First-principles data

Task: estimate the r²SCAN result for monoclinic AgAuPt7Pd2 in Cm, #8 ((010) in-plane biaxial strain of +1%).
Answer: maximum distance from Pt to its first-shell neighbors 3.006 Å and strain component in the direction normal to (010) -1.581 %

Task: estimate the HSE result for orthorhombic MgSn2O3 in Pmn2_1, #31 ((001) in-plane biaxial strain of -1%).
Answer: conduction-band effective mass 0.44 m0